DFT results

crystal	space group	case	functional	work function φ [eV]
chromium dinitride	P-6m2, No. 187	(11-20) face, 8.0 Å film	DFT-PBEsol	3.5